Within ωB97M-V/SMD//B3LYP-D4, the aqueous reaction CH3C(O)OOH + Si(OH)3(SiH2OH) → CH3COOH + Si(OH)3(OSiH2OH) (undissociated molecules at 1 mol/L in pure water, no explicit solvent) (remark: checked against only a few measurements) is found to have a free-energy change ΔG from reactants to products at 25 °C of -585.9 kJ mol⁻¹ and an electronic reaction energy ΔE of -595.3 kJ mol⁻¹. the homogeneous gas-phase protolytic reaction between Ni(CH2CHCH2)2 and HCl producing Ni(CH2CHCH2)Cl and CH3CHCH2 was studied in transition-state theory with Eckart tunneling on ωB97M-V//ωB97X-D3(BJ) (remark: this method missed its lab check on rates), where its log10 of the high-pressure-limit rate constant (cm³ molecule⁻¹ s⁻¹) at 100 °C equals -18.8, its log10 of the high-pressure-limit rate constant (cm³ molecule⁻¹ s⁻¹) at 200 °C equals -17.6, its log10 of the high-pressure-limit rate constant (cm³ molecule⁻¹ s⁻¹) at 300 °C equals -16.7 and its log10 of the high-pressure-limit rate constant (cm³ molecule⁻¹ s⁻¹) at 400 °C equals -16.1.